Simulation summary

Compound, Symmetry, Case, Functional, Remark, Result
rock-salt magnesium oxide, -, "N_O center, charge +1, spin 1, about D3d symmetry, nucleus: O with 6 Mg at 2.08 to 2.11 Å, 2.98 Å from the atom with the most spin, mean of 6 alike", DFT-HSE06, -, isotropic ¹⁷O hyperfine coupling a 0.09 MHz; axial ¹⁷O hyperfine coupling b (A∥ = a + 2b) -1.31 MHz; quadrupole coupling eQVzz/h of ¹⁷O 0.22 MHz; field-gradient asymmetry η 0.57; net spin on the atom (in its Voronoi cell) 0.011 electrons; net p spin on the atom (in its PAW sphere) 0.010 electrons
ReY3B7, "Cmcm, orthorhombic", "r2SCAN-relaxed structure, a < c < b", LAK + Boltzmann transport with a constant relaxation time, the same calculation in r2SCAN missed its lab check on Hall coefficients for a constant mean free path; the mean Hall coefficient's sign depends on the scattering that is assumed, ordinary weak-field Hall coefficient at 295 K (negative if electron-like) (field along a) -6.63 ×10⁻¹⁰ m³/C; ordinary weak-field Hall coefficient at 295 K (negative if electron-like) (field along b) -2.74 ×10⁻¹⁰ m³/C; ordinary weak-field Hall coefficient at 295 K (negative if electron-like) (field along c) 8.57 ×10⁻¹⁰ m³/C; ordinary weak-field Hall coefficient at 295 K (negative if electron-like) (averaged over directions) -0.265 ×10⁻¹⁰ m³/C